Q: What does HSE06 on r²SCAN+rVV10 geometries give for wurtzite GaN with 12.5% Be on the cation sublattice compensated by V_N on 4.17% of N sites (stress-free, one quasi-random Ga42Be6N46 cell, uniform polarization reversal through the layered hexagonal structure)?
A: The computed band gap (at the transition state) is 1.91 eV.

Task: estimate the ωB97M-V//ωB97X-D3(BJ) result for the gas-phase dissociation GaHMeCl → GaHCl + CH3 (remark: not checked against measurements).
Answer: bond dissociation energy at 0 K 3.20 eV

Q: What does LAK on r²SCAN geometries give for a Zn atom (bonded to 3 O; 3.61 Å from the defect) at interstitial H (charge +1; as a hydroxyl; nearest metals Ga at 2.3 Å, Zn at 2.3 Å, Ga at 2.4 Å, Ga at 2.6 Å and Zn at 2.8 Å) in amorphous Ga-Zn mixed oxide with a molar Ga-to-Zn ratio of 1:1 (remark: such values missed their lab check; a learned potential made the glass)?
A: The quadrupole coupling C_Q of ⁶⁷Zn is 43.5 MHz.

Q: What does r²SCAN+rVV10 give for one Ir atom on free-standing pristine graphene, at 4% biaxial tension (where it lands, in a periodic sheet of 72 atoms)?
A: The work function (on the atom's side) is 4.38 eV.

Task: estimate the ωB97M-V//ωB97X-D3(BJ) result for the gas-phase dissociation n-C3F7OCF=CF2 → CF3CFCF2OCFCF2 + F (parent molecule: perfluoro(propyl vinyl ether)) (remark: not checked against measurements).
Answer: bond dissociation energy at 0 K 5.00 eV

Q: What does LDA on r²SCAN+rVV10 geometries give for a missing O atom at the (100) 180° domain wall of ferroelectric orthorhombic Hf0.5Zr0.5O2 (space group Pca2₁) (with the tetragonal pattern kept and the polar layers in register, cations ordered in planes that alternate along c, charge +2, defect at (0.25, 0.25, 0.25) of the non-polar parent's cell, 4-fold O site, one defect per 51 Å² of wall, wall moving with oxygen staying in its cation tetrahedron) (remark: not checked against measurements; the periodic cell distorts the wall's potential step; the wall slides freely from some places; the fixed cell favours places midway through a step; depends on the cell's width; uncorrected for its images' field, which can attract the wall)?
A: The highest overall climb for the wall to pass the defect (easier direction) is 0.783 eV and the highest overall climb for the wall to pass the defect (harder direction) is 0.853 eV.

Q: What does HSE06 hybrid DFT give for a V_O filled by two H in amorphous In-Zn-O, In:Zn = 1:5 (mean over sites) (remark: a learned potential made the glass; not checked against measurements; in r2SCAN it would probably ionise first at some sites)?
A: The lowest single-hop barrier (charge 0, H moves among the metals) is 0.93 eV.

Q: What does CCSD(T)//ωB97X-D3(BJ) give for the gas-phase dissociative electron attachment e⁻ + SnH3(SMe) → SnH2(SMe)⁻ + H (remark: not checked against measurements)?
A: The thermochemical threshold energy at 0 K is 0.81 eV.